DFT results

formula	space group	case	method	remark	result
Fe5Ni	P4/mmm, tetragonal	under uniaxial strain of +1.5% in the [001] direction	rev-vdW-DF2	not the ground state	DOS within ~0.2 eV of EF 0.875 states/eV per atom; spin polarization ratio near the Fermi energy -23.13 %; largest atomic spin magnetic moment 2.429 Bohr magnetons
In5N2PSbAs	Cm, monoclinic	-	DFT (PBEsol)	-	DOS within ~0.4 eV of EF 0.152 states/eV per atom; maximum phonon frequency at Γ (simulation cell) 476.3 cm⁻¹; enthalpy of mixing ΔH_mix from the Imm2 end members In5N2PAs2 and In5N2PSb2 1.239 meV atom⁻¹
MgCu4Sn	F-43m, cubic	(001) in-plane biaxial strain of -2%	PET-OMAD-S (machine-learned potential)	-	softest optical mode frequency at q = 0 (negative if unstable) 72.67 cm⁻¹
HfAl2Si	Cmcm, orthorhombic	-	HSE06 hybrid DFT	-	volume 16.5 Å³ per atom
Ta2O3	C2/c, monoclinic	-	SCAN+rVV10	-	volume 11.2 Å³ per atom
TlZnInI2Br4	C2	-	TM	doubtful: the cell isn't fully relaxed	formation energy -0.90 eV per atom
Cu2HgPbS4	I-42m, tetragonal	(001) in-plane biaxial strain of -1%	r2SCAN meta-GGA	-	softest optical mode frequency at q = 0 (negative if unstable) 44.92 cm⁻¹
LiAuSb2	C2/m, monoclinic	-	optB88-vdW	-	volume 22.6 Å³ per atom